Computed values

HfWN (P3m1), (11-20) face, 7.8 Å film; r2SCAN; surface energy 2.46 J/m²
Ta3Cu2 (I4/mmm), neutral Cu vacancy (V_Cu), 25-atom cell, Cu-rich; PBEsol; defect formation energy 1.66 eV